## rhombohedral ordered Cd0.6Hg0.4Te (R3m)
Stillinger-Weber (force field) results
remark: without LO-TO splitting
highest Γ-point phonon frequency: 202 cm-1

## Hf2NbV5S12 (P1)
MACE-MPA-0 (machine-learned potential) results
Hill-averaged shear modulus GH: 28.21 GPa
isotropic Young's modulus in the Voigt–Reuss–Hill (VRH) scheme: 70.89 GPa
maximum zone-centre vibrational frequency of the computational cell: 388.4 cm-1
Poisson's ratio (Voigt–Reuss–Hill average): 0.256
aggregate compressional wave velocity VP: 4.328 km/s
S-wave velocity of the polycrystalline material: 2.477 km/s

## orthorhombic ordered Sc0.25Ga0.25Al0.5N (Cmmm), +0.75% [100] uniaxial strain
TM results
cell volume per atom: 9.5 A^3/atom

## monoclinic ZrTeSeCl2 (Cm)
r²SCAN+D3(BJ) results
average distance from Se to the nearest atom: 2.516 Å
average distance from Te to the nearest atom: 2.516 Å

## tetragonal SnMoHf (I4/mmm)
BLYP results
cell volume per atom: 22.2 A^3/atom

## V5Pd (Cmmm), -1.5% uniaxial strain along [001]
DFT-PBEsol results
lowest ω_opt(Γ) (< 0 if imaginary): 137.9 cm-1

## rhombohedral In2Ga3N3Bi2 (R3m)
PET-MAD-S 1.6 (machine-learned potential) results
remark: without LO-TO splitting
highest Γ-point phonon frequency: 691 cm-1

## monoclinic AuCuBa2O4 (C2/m)
DFT-HSE06 results
ΔHf: -1.51 eV/atom

## tetragonal GaPtLa2 (P4/mmm)
DFT-r2SCAN results
ρλ along the c-axis: 19.21 10⁻¹⁶ Ω m²

## orthorhombic AuTa3 (Cmmm)
DFT (LDA) results
computed band gap: 0.00 eV
measured: AuTa3 (A15, Pm-3n): band gap = 0 eV (a metal, no gap)

## monoclinic GaCaH5 (P2_1)
DFT-HSE06 results
computed direct gap Eg,dir: 3.888 eV

## InGa2Al2As5 (I-4m2), -3% uniaxial strain along [110]
DFT-r2SCAN results
remark: without LO-TO splitting
highest Γ-point phonon frequency: 390 cm-1

## trigonal YMg2As2 (P-3m1)
SOGGA results
cell volume per atom: 21.7 A^3/atom

## tetragonal AuNbTiZr (P4mm)
AM05 results
remark: doubtful: it includes the strain energy of another functional's geometry
ΔHf: -0.27 eV/atom

## cubic InCuPdHf (F-43m)
DFT-HSE06 results
lowest ω_opt(Γ) (< 0 if imaginary): 113.9 cm-1

## fluorite-type LaH2, (110) biaxial strain, ε = +3%
DFT-r2SCAN results
mass per unit volume: 4.927 g/cc
⟨dNN⟩: 2.474 Å
minimum distance from La to its nearest neighbors: 2.474 Å
maximum first-shell bond length around lanthanum: 2.508 Å
out-of-plane strain ε⊥ for the (110) orientation: -1.569 %
measured: unstrained LaH2 (fcc, Fm-3m): density = 5.14 g/cm³